First-principles data

(10-10) Ti2Ge surface (P-62m), 17.9 Å film by DFT-HSE06 → theoretical band gap Eg 0.00 eV
NiSn2 (Pnma), (010) surface, 4.0 Å film by HISS → theoretical band gap Eg 0.00 eV